DFT results

Within r²SCAN-D4//ωB97X-D3(BJ), the gas-phase ion-pair formation e⁻ + GeHF3 → GeHF2⁺ + F⁻ + e⁻ (remark: not checked against measurements) is found to have a thermochemical threshold energy at 0 K of 11.17 eV. the gas-phase dissociative ionization e⁻ + GaCl(OMe) → GaCl⁺ + OCH3 + 2 e⁻ was studied in CCSD(T)//ωB97X-D3(BJ) (remark: not checked against measurements), where its thermochemical threshold energy at 0 K equals 11.44 eV. Br atom elimination from IrClBr3 upon gas-phase electron capture to leave the IrClBr2⁻ anion was studied in PBE0-D3(BJ)//ωB97X-D3(BJ) (remark: not checked against measurements; a ground state's spin is unsure), where its thermochemical threshold energy at 0 K equals -1.40 eV. the reaction BCl3(g) + e⁻ → BCl2⁺(g) + Cl(g) + 2e⁻ was studied in CCSD(T)//ωB97X-D3(BJ) (remark: not checked against measurements), where its thermochemical threshold energy at 0 K equals 12.39 eV. the gas-phase dissociative electron attachment e⁻ + Ta(NtBu)H → TaH⁻ + NtBu was studied in PBE0-D3(BJ)//ωB97X-D3(BJ) (remark: not checked against measurements; a ground state's spin is unsure; lacks the spin-orbit correction), where its thermochemical threshold energy at 0 K equals 5.26 eV. Within B2GP-PLYP-D3(BJ)//ωB97X-D3(BJ), the gas-phase ion-pair formation e⁻ + Y(MeCp)3 → Y(MeCp)2⁺ + MeCp⁻ + e⁻ (remark: not checked against measurements) is found to have a thermochemical threshold energy at 0 K of 7.13 eV. Within PBE0-D3(BJ)//ωB97X-D3(BJ), Cl⁻ production by DEA to gas-phase CCl2 with CCl as the neutral fragment (remark: not checked against measurements) is found to have a thermochemical threshold energy at 0 K of -0.16 eV. Within PBE0-D3(BJ)//ωB97X-D3(BJ), F⁻ production by DEA to gas-phase WHF5 with WHF4 as the neutral fragment (remark: not checked against measurements) is found to have a thermochemical threshold energy at 0 K of 1.08 eV. the gas-phase dissociative electron attachment e⁻ + TeBr(NH2) → TeBr + NH2⁻ was studied in B2GP-PLYP-D3(BJ)//ωB97X-D3(BJ) (remark: not checked against measurements), where its thermochemical threshold energy at 0 K equals 1.61 eV. Within r²SCAN-D4//ωB97X-D3(BJ), the gas-phase dissociative electron attachment e⁻ + AsH(vinyl) → As(vinyl) + H⁻ (remark: not checked against measurements) is found to have a thermochemical threshold energy at 0 K of 2.22 eV. the gas-phase electron-impact dissociative ionization IrBr(CO) + e⁻ → Br⁺ + Ir(CO) + 2e⁻ was studied in PBE0-D3(BJ)//ωB97X-D3(BJ) (remark: not checked against measurements), where its thermochemical threshold energy at 0 K equals 14.73 eV. the gas-phase dissociative ionization e⁻ + Ti(C5Me5)(OMe) → Ti(C5Me5)⁺ + OCH3 + 2 e⁻ was studied in B2GP-PLYP-D3(BJ)//ωB97X-D3(BJ) (remark: not checked against measurements), where its thermochemical threshold energy at 0 K equals 10.27 eV. the gas-phase ion-pair formation e⁻ + MgCl(NEt2) → MgCl⁻ + NEt2⁺ (rearranged) + e⁻ was studied in PBE0-D3(BJ)//ωB97X-D3(BJ) (remark: not checked against measurements), where its thermochemical threshold energy at 0 K equals 6.48 eV. Within B2GP-PLYP-D3(BJ)//ωB97X-D3(BJ), the gas-phase dissociative electron attachment e⁻ + MoMeCl4 → MoMeCl3 + Cl⁻ (remark: not checked against measurements) is found to have a thermochemical threshold energy at 0 K of -1.27 eV. Within CCSD(T)//ωB97X-D3(BJ), O⁻ production by DEA to gas-phase PtOCl2 with PtCl2 as the neutral fragment (remark: not checked against measurements; a ground state's spin is unsure) is found to have a thermochemical threshold energy at 0 K of 1.10 eV. the gas-phase electron-impact dissociative ionization Cu(O2CH) + e⁻ → Cu⁺ + O2CH + 2e⁻ was studied in CCSD(T)//ωB97X-D3(BJ) (remark: not checked against measurements), where its thermochemical threshold energy at 0 K equals 11.60 eV. the gas-phase dissociative electron attachment e⁻ + AlMe2(iPr) → AlMe2 + iPr⁻ was studied in PBE0-D3(BJ)//ωB97X-D3(BJ) (remark: not checked against measurements), where its thermochemical threshold energy at 0 K equals 3.27 eV. the gas-phase dissociative ionization e⁻ + SiH2(vinyl) → SiH(vinyl)⁺ + H + 2 e⁻ was studied in CCSD(T)//ωB97X-D3(BJ) (remark: not checked against measurements), where its thermochemical threshold energy at 0 K equals 11.10 eV. Within r²SCAN-D4//ωB97X-D3(BJ), the gas-phase ion-pair dissociation e⁻ + CF2 → CF⁺ + F⁻ + e⁻ (remark: not checked against measurements) is found to have a thermochemical threshold energy at 0 K of 11.44 eV. Within CCSD(T)//ωB97X-D3(BJ), the gas-phase dissociative electron attachment e⁻ + Si(GeH3)Cl3 → SiCl3 + GeH3⁻ (remark: not checked against measurements) is found to have a thermochemical threshold energy at 0 K of 1.59 eV. Within PBE0-D3(BJ)//ωB97X-D3(BJ), the gas-phase dissociative electron attachment e⁻ + SiH3(Me-amd) → SiH2(Me-amd)⁻ + H (Me-amd: N,N'-dimethylacetamidinato) (remark: not checked against measurements) is found to have a thermochemical threshold energy at 0 K of 2.23 eV. the gas-phase dissociative ionization e⁻ + AlH(OMe)2 → Al(OMe)2 + H⁺ + 2 e⁻ was studied in PBE0-D3(BJ)//ωB97X-D3(BJ) (remark: not checked against measurements), where its thermochemical threshold energy at 0 K equals 17.09 eV. the reaction MoCl2Br2(g) + e⁻ → MoClBr2⁺(g) + Cl(g) + 2e⁻ was studied in PBE0-D3(BJ)//ωB97X-D3(BJ) (remark: not checked against measurements), where its thermochemical threshold energy at 0 K equals 12.20 eV. Within r²SCAN-D4//ωB97X-D3(BJ), the gas-phase dissociative ionization e⁻ + InMe(acac) → In(acac)⁺ + CH3 + 2 e⁻ (acac: acetylacetonato) (remark: not checked against measurements) is found to have a thermochemical threshold energy at 0 K of 8.57 eV.